Computed values

Crystal  Symmetry  Theory  Result
La2MgAl3  P6_3/mmc, hexagonal  r2SCAN  La 5d PDOS at EF (states/eV/La atom) 0.74; La 4f PDOS at EF (states/eV/La atom) 0.086; Al 3p PDOS at EF (states/eV/Al atom) 0.26
Na4Ag2BiAs  Amm2, orthorhombic  r2SCAN  electron effective mass mn* (density of states) 0.47 mₑ; effective density of states for electrons at T = 300 K 8.2e+18 per cm³; splitting between the lowest and second-lowest conduction bands 0.04 eV; hole effective mass mh* 0.59 mₑ; valence-band density-of-states effective mass 0.73 mₑ; NV (300 K) 1.6e+19 per cm³
Mg3Au12In  P4/mmm, tetragonal  r2SCAN  formation enthalpy -0.3 eV/atom
Ca2MgNi4Ge3  P-4m2, tetragonal  r2SCAN  imaginary part of the dielectric constant due to interband transitions at 3 eV 7.1; imaginary part of the dielectric constant due to interband transitions at 5 eV 5.5
BaAgBi  P6_3/mmc, hexagonal  r2SCAN+rVV10  imaginary part of the dielectric constant due to interband transitions at 0.5 eV 4.7; imaginary part of the dielectric constant due to interband transitions at 0.75 eV 4.8; imaginary part of the dielectric constant due to interband transitions at 1 eV 5.7; imaginary part of the dielectric constant due to interband transitions at 1.25 eV 7.5; imaginary part of the dielectric constant due to interband transitions at 1.5 eV 7.3; imaginary part of the dielectric constant due to interband transitions at 2 eV 22
Mg2SeS  P3m1  HSE06  calculated minimum direct band gap 3.86 eV; calculated band gap with SOC 3.73 eV; calculated minimum direct band gap with spin-orbit coupling 3.73 eV
Y2Mg17Ru4  I-42m, tetragonal  r2SCAN  distance between the nearest yttrium and ruthenium atoms 2.56 angstrom; distance between the nearest magnesium and ruthenium atoms 2.68 angstrom; minimum Mg–Mg interatomic distance 2.91 angstrom
C11H13CuN5O4  P-1, triclinic  r2SCAN+rVV10  Cu 3d orbital occupancy per atom 9.2; occupied Cu 3d band centre relative to the VBM -2.12 eV; C 2p orbital occupancy per atom 2.5; occupied C 2p band centre relative to the VBM -5.70 eV; O 2p orbital occupancy per atom 4.7; occupied O 2p band centre relative to the VBM -4.29 eV
CoPO4  Cmcm, orthorhombic  r2SCAN+U  shear modulus 72.6 GPa; elastic modulus (E) 176 GPa; Poisson ratio 0.21; volumetric mass density 4.01 g/cm^3; bulk modulus 95.6 GPa; elastic anisotropy index Aᵁ 0.39
Ba6Bi2PSe  P2_1/c, monoclinic  r2SCAN+rVV10  P 3p orbital occupancy per atom 5.0; occupied P 3p band centre relative to EF -1.99 eV; Se 4p orbital occupancy per atom 5.5; occupied Se 4p band centre relative to EF -3.62 eV
Nb6PdSn  Cmmm, orthorhombic  r2SCAN  shear modulus 59.7 GPa; elastic modulus (E) 161 GPa; Poisson ratio 0.35; volumetric mass density 9.08 g/cm^3; bulk modulus 179 GPa; elastic anisotropy index Aᵁ 0.56
SrPdP2O7  Imma, orthorhombic  r2SCAN  main component Vzz of the EFG tensor at Sr -6.58 ×10²¹ V/m²; EFG asymmetry (Sr) 0.38; absolute value of eQV_zz/h at the strontium nucleus 48.6 MHz; highest NQR transition frequency for Sr 8.00 MHz; main component Vzz of the EFG tensor at P 5.01 ×10²¹ V/m²; EFG asymmetry (P) 0.71
Mg2ZnIn3  Cm, monoclinic  r2SCAN  distance between the nearest zinc and indium atoms 2.77 angstrom; distance between the nearest magnesium and zinc atoms 3.00 angstrom
pyrite-type OsTe2  -  r2SCAN  formation enthalpy -0.1 eV/atom
FrReF8  P4/nmm  r2SCAN shifted to the HSE06 gap  ordinary index no at 589 nm (E ⊥ c) 1.70; n (E ∥ c, λ = 589 nm) 1.67
CaH2Br2  P-1, triclinic  r2SCAN  effective mass of electrons 2.30 mₑ
HfIrAuZn  I-4m2, tetragonal  r2SCAN  average QTAIM charge of Hf 1.80 e; average QTAIM charge of Ir -1.19 e; average QTAIM charge of Au -0.89 e; average QTAIM charge of Zn 0.28 e
AcAgSeS  R-3m, rhombohedral  r2SCAN+SOC  valence-band spin splitting 0.00 meV; valence-band spin-splitting coefficient α 0.00 eV Å; conduction band spin-splitting energy 0.00 meV; k-linear conduction-band spin-splitting coefficient 0.00 eV Å
Sb  I41/amd  r2SCAN+rVV10  resistivity × MFP, worst axis 7.70 ×10⁻¹⁶ Ω m²
Y5ZrRu6  Immm, orthorhombic  r2SCAN  Drude plasma frequency 5.93 eV; Fermi velocity vF (rms) 6.98 ×10⁵ m/s; ρλ 10.2 ×10⁻¹⁶ Ω m²; lowest Drude plasma frequency 5.59 eV; maximum plasma frequency 6.42 eV; resistivity–mean free path product along the best axis 8.75 ×10⁻¹⁶ Ω m²
MgHfAu2  P4/mmm, tetragonal  r2SCAN  imaginary part of the dielectric constant due to interband transitions at 0.5 eV 40; imaginary part of the dielectric constant due to interband transitions at 0.75 eV 32; imaginary part of the dielectric constant due to interband transitions at 1 eV 30; imaginary part of the dielectric constant due to interband transitions at 1.25 eV 28; imaginary part of the dielectric constant due to interband transitions at 1.5 eV 14; imaginary part of the dielectric constant due to interband transitions at 2 eV 10
Rb2S5  P2_12_12_1, orthorhombic  r2SCAN+rVV10  dE_g/dP -18.4 meV/GPa; calculated ∂Eg/∂(ln V) 0.30 eV; calculated aV (lowest direct gap) 0.54 eV; bulk modulus 16.1 GPa
Y4PtAsS2  P2/m, monoclinic  r2SCAN  absorption cross section per particle volume (C_abs/V) for a small sphere immersed in water, 400 to 700 nm 14 μm²/μm³; absorption cross section per particle volume (C_abs/V) for a small sphere immersed in water, 700 to 1350 nm 15 μm²/μm³
VB2O4  C2/c  r2SCAN+SOC  magnetic anisotropy energy density 0.091 MJ/m³; E_MCA 0.032 meV per magnetic atom
Pd2OF2  P1, triclinic  r2SCAN  formation enthalpy -0.9 eV/atom
Sr4Pd  Pm-3m  r2SCAN  distance between the nearest strontium and palladium atoms 3.05 angstrom; minimum Sr–Sr interatomic distance 4.32 angstrom
MgPd9Sn2  P4/mmm, tetragonal  r2SCAN  N(EF) 0.63 per eV per atom
RuPtCuSi  F-43m  r2SCAN  bare conduction-electron plasma energy Ep 5.61 eV; energy of the lowest-lying plasmon 20.09 eV; solar absorptivity of the opaque material 44 %; visible light transmittance of a 10 nm film 29 %; average interband contribution to Im(ε) in the 800–2500 nm range 21
Na2PbHfCl8  P2/m  r2SCAN+rVV10  Pb 6s orbital occupancy per atom 2.0; occupied Pb 6s band centre relative to the VBM -6.34 eV; Pb 6p orbital occupancy per atom 1.2; Hf 5d orbital occupancy per atom 2.4; Cl 3p orbital occupancy per atom 5.5; occupied Cl 3p band centre relative to the VBM -2.54 eV
Mg4GaSn3  Pmm2, orthorhombic  r2SCAN  reflectivity for light of wavelength 450 nm 70 %; reflectivity for light of wavelength 550 nm 64 %; reflectivity for light of wavelength 633 nm 58 %; reflectivity for light of wavelength 650 nm 57 %
Ba2PdUS6  C2/m, monoclinic  r2SCAN+rVV10  effective mass of electrons 4.40 mₑ
Mg30ZnSnO32  P4/mmm  r2SCAN  calculated electronic band gap 2.6 eV